Simulation summary

When tetragonal Mg2ZrAg [I4/mmm] is calculated with PET-OMat-S (machine-learned potential), the bulk modulus is 68 GPa.